1. SnKAs in P6₃mc, temperature: 600, doping: 20: DFT (r2SCAN) electron conductivity effective mass m*c (n = 10²⁰ cm⁻³, T = 600 K) 0.29 m_e, n-type Fermi surface complexity factor Nv*K* at 10²⁰ cm⁻³ and 600 K 6.0, best-axis power factor S²σ at optimal electron doping at 600 K for a relaxation time of 10 fs 64.6 μW/(cm K²), conductivity effective mass at a hole concentration of 10²⁰ cm⁻³ and 600 K 0.51 m_e, Fermi surface complexity factor at 600 K for a hole concentration of 10²⁰ cm⁻³ 1.7, best-axis power factor S²σ at optimal hole doping at 600 K for a relaxation time of 10 fs 30.9 μW/(cm K²)